We ran RPBE on a Na adatom on Rh(100) (remark: the same calculation in r2SCAN+rVV10 missed its lab check on metal adatoms) and found that its adsorption energy referenced to the isolated gas-phase atom (negative if bound) is -2.252 eV.

When an isolated In atom on the clean (10-10) surface of wurtzite-phase ZnO is calculated with r²SCAN+rVV10 (remark: this method missed its lab check on metal adatoms; may depend on the cell and k-mesh), the adsorption energy referenced to the isolated gas-phase atom (negative if bound) is -2.342 eV.